At the LDA level, SrHgSi (P63/mmc) (+2.4% uniaxial strain along [0001]) shows a frequency of the lowest Γ-point optical mode (negative values denote imaginary frequencies) of 44.42 1/cm. According to SevenNet-l3i5 (machine-learned potential), tetragonal NbAlCa2O6 (I4/m) (remark: without LO-TO splitting) has a top zone-centre optical mode of 817 1/cm. At the HSE06 level, tetragonal Zn2RuY2 (I4/mmm) (remark: doubtful: it includes the strain energy of another functional's geometry) shows an E_f of -0.4 eV atom⁻¹. At the r2SCAN level, cubic PtBe5 (F-43m) (+1.12% shear strain between [001] and [110]) shows a nearest-neighbor distance averaged over all atoms of 2.217 Å, a minimum first-shell distance around Be of 2.093 Å and a maximum first-shell bond length around beryllium of 2.596 Å. At the SG4 level, tetragonal SnCu3 (I4/mmm) shows an E_f of 0.0 eV atom⁻¹. When SnCu3 (ε) is measured, the formation enthalpy is -31 kJ/mol (298 K). At the rev-vdW-DF2 level, trigonal Sn2TaTi3 (P-3m1) (remark: doubtful: it includes the strain energy of another functional's geometry) shows an E_f of -0.2 eV atom⁻¹. At the rigid-ion Morse (force field) level, rhombohedral Sc4Ba3O9 (R-3m) shows a V/N of 15 Å^3/atom. At the rMS-RPBEl level, CoPdNi2 (R3m) (remark: doubtful: it includes the strain energy of another functional's geometry) shows an E_f of 0.1 eV atom⁻¹. According to LDA, orthorhombic Mo2Ta (Cmcm) has an electronic DOS in a window of about ±0.2 eV centered on the Fermi energy of 0.473 states/eV per atom. According to r²SCAN+SOC, trigonal AlGa3N3As (P3m1) (+1.2% shear strain between [1-100] and [11-20]) has an electronic DOS in a window of about ±0.2 eV centered on the Fermi energy of 0.104 states/eV per atom, an E_strain of 0.321 meV/atom and a stress in shear of 0.758 GPa. According to vdW-DF3-opt2, TiNb2Mo2N5 (P3m1) (remark: doubtful: it includes the strain energy of another functional's geometry) has an E_f of -1.1 eV atom⁻¹. At the PBEsol level, LaTlSSe (P-6m2) shows a me* of 1.00 m_0.